- Al3 As2 In3 N4 (P3m1, #156): PBE+D3(BJ) density of states within about 0.4 eV of the Fermi level 0.249 states/eV per atom
- Al1 La3 O9 Ti2 (P4/mmm, #123), external pressure of 16 GPa: LDA density of states within about 0.4 eV of the Fermi level 0.252 states/eV per atom
- Mo2 Nb1 Se8 W1 (P3m1, #156), external pressure of 2 GPa: PBEsol density of states within about 0.4 eV of the Fermi level 0.218 states/eV per atom
- Fe1 La4 Mn3 Si4 (Pmm2, #25): MS2 (remark: doubtful) density of states within about 0.4 eV of the Fermi level 0.639 states/eV per atom, spin polarisation near the Fermi level -38.32 %, largest spin moment on one atom 2.681 μB
- NbTaSi2 (Pmm2), at 2.5 GPa: r2SCAN density of states within about 0.4 eV of the Fermi level 0.432 states/eV per atom
- Ir1 Ni7 Si8 (Cm, #8): r2SCAN density of states within about 0.4 eV of the Fermi level 0.248 states/eV per atom
- Co3 Te4 (Fd-3m, #227): PBE (remark: doubtful) density of states within about 0.4 eV of the Fermi level 0.655 states/eV per atom, spin polarisation near the Fermi level -10.12 %
- γ-Au5Zn8 (I-43m): PBE (remark: doubtful) density of states within about 0.4 eV of the Fermi level 0.206 states/eV per atom
- C1 Cr1 N1 Ti1 (Cm, #8): SCAN density of states within about 0.4 eV of the Fermi level 0.135 states/eV per atom, largest spin moment on one atom 2.293 μB
- Nb1 O8 Ta1 W2 (Cmm2, #35), +1% (010) biaxial strain: PBEsol (remark: doubtful: the cells may differ in a second way, such as a distortion that only some of them made, so their differences needn't come from the stated change) density of states within about 0.4 eV of the Fermi level 0.361 states/eV per atom, energy relative to the unstrained cell 12.55 meV/atom, mean in-plane stress, positive in tension 4.529 GPa
- TaPt3Se8 (P2/m), +2.4% biaxial strain in the (100) plane: WC (remark: doubtful: the average over energy may be far from the value at the Fermi level itself, and can even change the other way) density of states within about 0.4 eV of the Fermi level 0.389 states/eV per atom
- Al1 N3 Ti2 (P63mc, #186), keeping the In2AlN3 lattice: LAK density of states within about 0.4 eV of the Fermi level 0.530 states/eV per atom
- Si3 Sn3 V10 (P-62m, #189), -2.4% (10-10) biaxial strain: r2SCAN density of states within about 0.4 eV of the Fermi level 0.734 states/eV per atom, mean in-plane stress, positive in tension -7.033 GPa
- Zr5CuSn3 (P63/mcm), +1.5% uniaxial strain along [0001]: r2SCAN density of states within about 0.4 eV of the Fermi level 0.755 states/eV per atom, energy relative to the unstrained cell 2.620 meV/atom, uniaxial stress, positive in tension 2.713 GPa
- C6 Hf1 Nb3 Ta2 (Cm, #8), -1.5% (100) biaxial strain: PBEsol density of states within about 0.4 eV of the Fermi level 0.316 states/eV per atom, energy relative to the unstrained cell 10.10 meV/atom, mean in-plane stress, positive in tension -9.761 GPa
- Ge3 Ti5 (P63/mcm, #193): PBEsol density of states within about 0.4 eV of the Fermi level 0.728 states/eV per atom